Compound  Space group  Theory  Result
FeNi$_3$Zn  C2/m  r2SCAN  ⟨q$_{Bader}$⟩(Fe) 0.41 e; ⟨q$_{Bader}$⟩(Ni) -0.20 e; ⟨q$_{Bader}$⟩(Zn) 0.20 e
RbMgCrCl6  P312  r²SCAN+U+rVV10  ⟨q$_{Bader}$⟩(Rb) 0.89 e; ⟨q$_{Bader}$⟩(Mg) 1.74 e; ⟨q$_{Bader}$⟩(Cr) 1.68 e; ⟨q$_{Bader}$⟩(Cl) -0.72 e
Li3MnU2Se6  C2/m  r2SCAN  ⟨q$_{Bader}$⟩(Li) 0.91 e; ⟨q$_{Bader}$⟩(Mn) 1.19 e; ⟨q$_{Bader}$⟩(U) 1.91 e; ⟨q$_{Bader}$⟩(Se) -1.29 e
KPO3  Pnma  r2SCAN  ⟨q$_{Bader}$⟩(K) 0.90 e; ⟨q$_{Bader}$⟩(P) 3.85 e; ⟨q$_{Bader}$⟩(O) -1.58 e
K$_8$BeZr$_6$Cl$_{20}$  Fm$\bar{3}$m  r²SCAN+rVV10  ⟨q$_{Bader}$⟩(K) 0.87 e; ⟨q$_{Bader}$⟩(Be) -1.37 e; ⟨q$_{Bader}$⟩(Zr) 1.65 e; ⟨q$_{Bader}$⟩(Cl) -0.77 e
C16H12FeN8  C2/c  r²SCAN+rVV10  ⟨q$_{Bader}$⟩(Fe) 1.41 e; ⟨q$_{Bader}$⟩(C) 0.56 e; ⟨q$_{Bader}$⟩(N) -1.39 e; ⟨q$_{Bader}$⟩(H) 0.06 e
SrFeP$_2$O$_7$  P2$_1$/c  r²SCAN+U  ⟨q$_{Bader}$⟩(Sr) 1.72 e; ⟨q$_{Bader}$⟩(Fe) 1.52 e; ⟨q$_{Bader}$⟩(P) 3.88 e; ⟨q$_{Bader}$⟩(O) -1.57 e
trisilver phosphate  Pmn2$_1$  r2SCAN  ⟨q$_{Bader}$⟩(Ag) 0.67 e; ⟨q$_{Bader}$⟩(P) 3.85 e; ⟨q$_{Bader}$⟩(O) -1.46 e
ThV$_2$O$_6$(SeO$_3$)  Pbcm  r2SCAN  ⟨q$_{Bader}$⟩(Th) 2.95 e; ⟨q$_{Bader}$⟩(V) 2.31 e; ⟨q$_{Bader}$⟩(Se) 2.14 e; ⟨q$_{Bader}$⟩(O) -1.08 e
AcTh$_2$GeN$_5$  I4/mcm  r2SCAN  ⟨q$_{Bader}$⟩(Ac) 2.10 e; ⟨q$_{Bader}$⟩(Th) 2.41 e; ⟨q$_{Bader}$⟩(Ge) 1.90 e; ⟨q$_{Bader}$⟩(N) -1.76 e
TiPdZn  P$\bar{3}$m1  r2SCAN  ⟨q$_{Bader}$⟩(Ti) 1.46 e; ⟨q$_{Bader}$⟩(Pd) -1.33 e; ⟨q$_{Bader}$⟩(Zn) -0.13 e
BaIrAl$_2$  Cmcm  r2SCAN  ⟨q$_{Bader}$⟩(Ba) 1.18 e; ⟨q$_{Bader}$⟩(Ir) -4.03 e; ⟨q$_{Bader}$⟩(Al) 1.43 e